rev-vdW-DF2 run on the reaction CH3CH2I* → CH3CHI* + H* on Ru(0001) precovered with 5.9 CH3 per nm², 1.02 nm² cell (remark: this method missed its lab check on clean surfaces' barriers; the barrier may be too high, as the path starts above the reactants' lowest state; the clean surface's value is doubtful) finished: coverage-induced shift of the transition-state energy from its clean-surface value, both relative to the gas phase = 1.36 eV
r²SCAN+rVV10//rev-vdW-DF2 run on HCOOH* → HCOO* + H* on Rh(111) at a MeCp precoverage of 1.9 nm⁻², supercell area of 1.57 nm² (remark: the same calculation in rev-vdW-DF2 missed its lab check on clean surfaces' barriers; the slab's lower magnetic state isn't used; the clean surface's cell may differ in width) finished: coverage-induced shift of the transition-state energy from its clean-surface value, both relative to the gas phase = -0.09 eV
optB88-vdW//rev-vdW-DF2 run on reaction Ir(C2H4)2(Cp)* → Ir(C2H4)2* + (Cp)* on Ir(111) precovered with 5.0 O per nm², supercell area of 1.61 nm² (remark: the same calculation in rev-vdW-DF2 missed its lab check on clean surfaces' barriers; the clean surface's value is doubtful; the saddle is mainly another motion than the bond's breaking) finished: coverage-induced shift of the transition-state energy from its clean-surface value, both relative to the gas phase = 0.39 eV
optB88-vdW//rev-vdW-DF2 run on reaction AlH3(N(CH3)3)* → AlH2(N(CH3)3)* + H* on Mo(110) precovered with 2.3 (Cp) per nm², supercell area of 1.75 nm² (remark: the same calculation in rev-vdW-DF2 missed its lab check on clean surfaces' barriers; the clean surface's cell may differ in width) finished: coverage-induced shift of the transition-state energy from its clean-surface value, both relative to the gas phase = 0.28 eV